| Crystal | Case | Theory | Remark | Core-level In 3d binding-energy shift (relative to its element's mean in the defect-free film) [eV] |
|---|---|---|---|---|
| a-InGaZnO4 (low density, 5.24 g/cc) | In atom (neighbours O at 2.08, 2.09, 2.12 and 2.23 Å; H at 1.84 Å; nearest metal Zn at 2.92 Å; 1.84 Å from the defect) at interstitial H (charge -1; as H on metal; nearest metals In at 1.8 Å, In at 1.9 Å, Zn at 2.8 Å, Zn at 3.0 Å and Zn at 3.3 Å) | r²SCAN ΔSCF | not checked against measurements; a learned potential made the glass; usually not the lowest form at this charge; includes a lasting rearrangement of the glass; without the cell's charged background, about 0.2 eV higher per unit of positive charge | -0.56 |